When tetragonal chalcocite (Cu2S) is calculated with r2SCAN+rVV10, the density is 6.14 g cm⁻³, the E_hull (compound itself excluded from the hull) is 26 meV/atom and the E_coh is 3.98 eV/atom. Experiment gives it a density of 5.93 g/cm³ (tetragonal, quenched high-pressure form, specific gravity). Experiment gives Cu2S (phase not stated) a cohesive energy of 3.55 eV per atom (heats of formation).